Calculated properties

[DFT-r2SCAN] VTi2Hf2N5 in C2/m, (001) plane strained biaxially by +2%: density of states within about 0.2 eV of the Fermi level = 0.360 states/eV per atom, energy relative to the unstrained cell = 14.33 meV/atom, mean in-plane stress, positive in tension = 10.97 GPa
[DFT-PBE] InN in F-43m: energy of formation = 0.11 eV/atom; vs experiment: InN (wurtzite, P63mc): formation enthalpy -21 kJ/mol (298 K)
[DFT-PBE] SnGaLu in Imma, under 3 GPa: lattice constant a = 5.333 Å, lattice constant b = 6.284 Å, lattice constant c = 7.896 Å, density = 9.121 g/cm³, mean distance to the nearest neighbour = 2.888 Å, shortest distance from Sn to its first shell of neighbours = 2.853 Å
[DFT-PBEsol] ReMo2S3Se3, ultrathin sheet, biaxial in-plane strain ε = -0.75%: energy relative to the unstrained cell = 0.958 meV/atom, mean in-plane stress, positive in tension = -0.368 N/m